Task: estimate the DFT (r2SCAN) result for half-Heusler YNiSb (+1.6% biaxial strain in the (001) plane).
Answer: strain energy 7.227 meV atom⁻¹ and average in-plane stress (σxx + σyy)/2 (tensile > 0) 3.407 GPa

Task: estimate the PET-OMat-S (machine-learned potential) result for Ce2AsCl2I in P4mm (+1% uniaxial strain along [001]).
Answer: strain energy 0.702 meV atom⁻¹ and σ_uniaxial (tensile > 0) 0.793 GPa

Q: What does DFT (r2SCAN) give for WTiO4 (tungsten titanium oxide) in I41md, no. 109 (+2.4% biaxial strain in the (001) plane, other dimensions held) (remark: doubtful)?
A: The strain energy is 20.89 meV atom⁻¹.

Task: estimate the MACE-MPA-0 (machine-learned potential) result for rocksalt ScN (+1% biaxial strain in the (001) plane, other dimensions held).
Answer: strain energy 3.284 meV atom⁻¹ and average in-plane stress (σxx + σyy)/2 (tensile > 0) 4.432 GPa

Q: What does hybrid DFT (HSE06) give for FeSi in Pm-3m (+1% biaxial strain in the (111) plane)?
A: The strain energy is 2.243 meV atom⁻¹ and the average in-plane stress (σxx + σyy)/2 (tensile > 0) is 3.563 GPa.

Q: What does DFT (r2SCAN) give for CoPtNi2Si4 (cobalt platinum nickel silicide) in Pm, no. 6 (-2% uniaxial strain along [100]) (remark: doubtful)?
A: The strain energy is 3.961 meV atom⁻¹.

Task: estimate the DFT (LDA) result for Cd2Hg2S3Se in Pm, no. 6 (-1.5% biaxial strain in the (010) plane).
Answer: strain energy 2.554 meV atom⁻¹ and average in-plane stress (σxx + σyy)/2 (tensile > 0) -1.059 GPa

Q: What does EAM (force field) give for the Co-Ag-Cu compound Co9AgCu2 in P-1, no. 2 (-1.5% biaxial strain in the (001) plane)?
A: The strain energy is 2.977 meV atom⁻¹ and the average in-plane stress (σxx + σyy)/2 (tensile > 0) is -2.768 GPa.

Q: What does PET-OMat-S (machine-learned potential) give for the Mg-Lu-Al compound Mg3Lu4Al in P4/mmm, no. 123 (+2.4% biaxial strain in the (001) plane)?
A: The strain energy is 4.240 meV atom⁻¹ and the average in-plane stress (σxx + σyy)/2 (tensile > 0) is 1.250 GPa.

Task: estimate the PET-OMat-S (machine-learned potential) result for Be3Zn3S4Te2 in P3m1, no. 156 (+1.5% biaxial strain in the (0001) plane).
Answer: strain energy 3.836 meV atom⁻¹ and average in-plane stress (σxx + σyy)/2 (tensile > 0) 2.001 GPa

Task: estimate the DFT-PBEsol result for Rb3TcO4 (rubidium technetium oxide) in I-42m, no. 121 (+2% uniaxial strain along [100], other dimensions held).
Answer: strain energy 1.446 meV atom⁻¹ and σ_uniaxial (tensile > 0) 1.310 GPa

Q: What does DFT-PBEsol give for AuAgS4 (gold silver sulfide) in P2/c, no. 13 (+3% biaxial strain in the (001) plane, other dimensions held) (remark: doubtful: two programs disagree under PBEsol)?
A: The strain energy is 10.10 meV atom⁻¹.